First-principles data

SevenNet-l3i5 (machine-learned potential) predicts that RhCu5 in P4/mmm has an atomic volume of 12.4 A^3/atom.
DFT-HSE06 predicts that CoPdGe4 in R-3m (-3% biaxial strain in the (0001) plane, other dimensions held) has a calculated band gap of 0.00 eV.